Co₄La₂SrBaO₁₀ (I4/mmm) | HSE03 (remark: doubtful: it includes the strain energy of another functional's geometry) | energy of mixing ΔE_mix (reference states: BaLaCo₂O₅ and SrLaCo₂O₅, both in space group P4/mmm) -13.28 meV atom⁻¹